DFT results

Within r²SCAN, Pt5 Rh4 (#139) is found to have a cell length a of 8.230 Å, a cell parameter along the c axis of 3.877 Å, a density of 17.54 g/cm^3, an average nearest-neighbor distance ⟨d_NN⟩ of 2.723 Å and an average bond length from Rh to its 12 closest atoms of 2.738 Å.